DFT-PBEsol gives the orthorhombic NbRu5 (100) surface (space group Cmmm, orthorhombic) (7.6 Å film) (remark: doubtful: the average over energy may be far from the value at the Fermi level itself, and can even change the other way) a mean density of states in a window of roughly ±0.2 eV centred on E_F of 1.412 states/eV per atom.
PBEsol+D3(BJ) predicts that trigonal CuZnTe2 (space group P3m1, trigonal) has a mean density of states in a window of roughly ±0.2 eV centred on E_F of 0.495 states/eV per atom and an average Fermi velocity of 4.677 10⁵ m/s.